Simulation summary

We ran GGA-PBEsol on Rh65Ti35 as a non-crystalline solid (prepared by the melt-quenching technique) (remark: one sample is partly crystalline; a learned potential made the glass) and found that its density (ρ) is 9.61 g/cm³.